First-principles data

Compound	Space group	Case	Method	Remark	Result
Ca₃RhIn₃Ge₂(10-10) surface	P-62m	slab thickness = 19.0 Å	DFT-HSE06	-	density of states within about 0.2 eV of the Fermi level 0.530 states/eV per atom
CuNi₃Sn₂Sb(010) surface	Cm	slab thickness = 6.0 Å	BEEF-vdW	-	density of states within about 0.2 eV of the Fermi level 0.619 states/eV per atom
La₂Cu₃Al(10-10) surface	P6₃/mmc	slab thickness = 4.8 Å	DFT-HSE06	-	density of states within about 0.2 eV of the Fermi level 0.730 states/eV per atom
La₄HfAs₅(100) surface	I4	slab thickness = 18.8 Å	HISS	doubtful	density of states within about 0.2 eV of the Fermi level 0.234 states/eV per atom
VMo(001) surface	P4/nmm	slab thickness = 12.2 Å	DFT (LDA)	doubtful: the cells may differ in a second way, such as a distortion that only some of them made, so their differences needn't come from the stated change	density of states within about 0.2 eV of the Fermi level 1.305 states/eV per atom
ScTiAg4	P4/mmm	(101) surface, 12.8 Å film	DFT-HSE06	-	density of states within about 0.2 eV of the Fermi level 0.307 states/eV per atom; spin polarisation near the Fermi level -2.10 %; largest spin moment on one atom 1.514 μB
Sc2Ni6Si	-	(0001) film, about 11 Å thick (on the ordered crystal's own axes), with Pd for the outermost Ni	DFT-PBEsol	-	density of states within about 0.2 eV of the Fermi level 0.497 states/eV per atom
FeRh₂In	Fm-3m	-	HSE12s	-	density of states within about 0.2 eV of the Fermi level 0.187 states/eV per atom; spin polarisation near the Fermi level 90.45 %; largest spin moment on one atom 3.872 μB
HfZrAs2S2	Imm2	(100) surface, 7.1 Å film	optB88-vdW	-	density of states within about 0.2 eV of the Fermi level 0.299 states/eV per atom
RuCuAl₃(110) surface	I4mm	slab thickness = 8.8 Å	DFT (LDA)	doubtful	density of states within about 0.2 eV of the Fermi level 0.390 states/eV per atom
W₅Ir₄Ni	P4/mmm	-	BEEF-vdW	-	density of states within about 0.2 eV of the Fermi level 0.565 states/eV per atom
MnNi₅	Cmmm	-	DFT-PBEsol	-	density of states within about 0.2 eV of the Fermi level 1.166 states/eV per atom; spin polarisation near the Fermi level -19.10 %; largest spin moment on one atom 3.047 μB
AlCu	P21/m	(010) surface, 6.0 Å film	DFT-PBEsol	-	density of states within about 0.2 eV of the Fermi level 0.415 states/eV per atom
Pd6NiAl2	-	(001) film, about 12 Å thick ({110} on the underlying tetragonal axes), with Mg for the outermost Al	DFT-HSE06	-	density of states within about 0.2 eV of the Fermi level 0.270 states/eV per atom; spin polarisation near the Fermi level -12.50 %; largest spin moment on one atom 1.487 μB
Pt₃Ag(11-20) surface	R-3m	slab thickness = 6.9 Å	r2SCAN+SOC	-	density of states within about 0.2 eV of the Fermi level 1.119 states/eV per atom
Nb4Ru	C2/m	-	DFT-PBEsol	-	density of states within about 0.2 eV of the Fermi level 0.764 states/eV per atom; shear modulus (Hill average) 75.23 GPa; Young's modulus (Hill average) 201.6 GPa; Poisson's ratio (Hill average) 0.340; longitudinal speed of sound in a polycrystal 5.728 km/s; transverse speed of sound in a polycrystal 2.819 km/s
Sc₄AsS₃	I4/mmm	-	DFT-r2SCAN	-	density of states within about 0.2 eV of the Fermi level 0.473 states/eV per atom
Ba3O	Cmme	(110) surface, 12.0 Å film	DFT (LDA)	-	density of states within about 0.2 eV of the Fermi level 1.201 states/eV per atom
Hf₃Rh₂PdAl₃(10-10) surface	P-62m	slab thickness = 18.5 Å	DFT-r2SCAN	-	density of states within about 0.2 eV of the Fermi level 0.591 states/eV per atom
LaCo₂Ga₅(100) surface	Immm	slab thickness = 6.0 Å	r2SCAN+rVV10	-	density of states within about 0.2 eV of the Fermi level 0.817 states/eV per atom
HfPd₂Sn	-	film, in (110) orientation,, film thickness ~9 Å	DFT-r2SCAN	-	density of states within about 0.2 eV of the Fermi level 0.545 states/eV per atom
SrPdCuAsSb	P4/nmm	-	DFT-r2SCAN	-	density of states within about 0.2 eV of the Fermi level 0.406 states/eV per atom
Nb3WMo6	P21/m	(010) surface, 6.7 Å film	DFT-r2SCAN	-	density of states within about 0.2 eV of the Fermi level 0.958 states/eV per atom
La₃Pt₂Ge₄(010) surface	C2/m	slab thickness = 4.3 Å	DFT-HSE06	-	density of states within about 0.2 eV of the Fermi level 0.556 states/eV per atom